* Ba2CaSeO6 [#225], Sb-on-Ca substitution (SbCa), site fraction 1/4: r2SCAN+rVV10 (remark: doubtful: the moment doesn't fit the electron count, so bands are partly filled on this k-mesh) calculated max. energy gap near E_F 1.344 eV, calculated E_gap (HOMO-LUMO) 0.000 eV
* TeO3 [R-3c], Ru substituting for Te, 1 in 8: DFT-HSE06 (remark: doubtful: it includes the strain energy of another functional's geometry) substitution energy 2.05 eV
* Hf2ZnC [#11], neutral native Hf interstitial (Hf_i), 32-atom supercell, elemental reference states: DFT-r2SCAN defect formation energy 2.47 eV
* ordered K0.5Rb0.5AgO2 [#38]: DFT-PBEsol bulk modulus B_0 32 GPa
* YNi4Cu8 [#12], neutral Ni-on-Cu antisite (NiCu) (14-fold site), calculated in a cell of 26 atoms: DFT-r2SCAN average nearest-neighbor outward relaxation at the defect site -0.013 Å, maximum host-atom displacement 0.029 Å
* L12 Ni3Sn, Na-on-Ni substitution (NaNi), site fraction 1/24: DFT-r2SCAN density of states within about 0.4 eV of the Fermi energy 0.677 states/eV per atom
* SrCa4Au2 [#11]: MACE-MPA-0 (machine-learned potential) lowest ω_opt(Γ) (< 0 if imaginary) 16.20 cm^-1
* Ti6Al2P [#189], neutral P-on-Al antisite (PAl), 54-atom supercell, elemental reference states: SevenNet-l3i5 (machine-learned potential) defect formation energy -2.60 eV